compound, symmetry, method, ΔE vs. I422 order [meV atom⁻¹]
RbKP₆, "P4/mcc, no. 124", HSE06 hybrid DFT, -1.381
TlInAl2Po4, P4/mcc, HSE06 hybrid DFT, -0.622